r²SCAN run on monoclinic ordered Sr3Ga4.5Al6.5Zn (space group C2), middle pair finished: shortest Zn–Zn distance = 3.182 Å